Task: estimate the r2SCAN+rVV10 result for a vacuum-separated Hf0.5Zr0.5O2 (010) slab containing 5 cation layers and constructed from the monoclinic structure (space group P21/c) (bare, with alternating planes of hafnium and zirconium) (remark: not checked against measurements; it may have no barrier to the lower form; only metastable).
Answer: spacing between cation layers 1 and 2 (counted from the face with the higher vacuum level) 2.398 Å, spacing between cation layers 2 and 3 (counted from the face with the higher vacuum level) 2.646 Å, spacing between cation layers 3 and 4 (counted from the face with the higher vacuum level) 2.609 Å and spacing between cation layers 4 and 5 (counted from the face with the higher vacuum level) 2.611 Å

Q: What does r2SCAN+rVV10 give for a vacuum-separated HfO2 (001) slab containing 2 cation planes and constructed from the non-centrosymmetric orthorhombic structure (space group Pca2_1) ([001] polar axis, adsorbate-free, equilibrium in-plane lattice, areas and face polarity taken before relaxation) (remark: not checked against measurements; the film left that phase as it relaxed, and what it became depends on the search)?
A: The spacing between cation layers 1 and 2 (counted from the polarization's positive face) is 2.388 Å.

Task: estimate the r2SCAN+rVV10 result for a vacuum-separated ZrO2 (001) slab containing 6 cation layers and constructed from the monoclinic structure (space group P21/c) (with 1 adsorbed HF per face in a 27 Å² surface unit cell) (remark: not checked against measurements).
Answer: spacing between cation layers 1 and 2 (counted from the surface, mean of both faces) 2.640 Å, spacing between cation layers 2 and 3 (counted from the surface, mean of both faces) 2.627 Å and spacing between cation layers 3 and 4 (counted from the surface, mean of both faces) 2.629 Å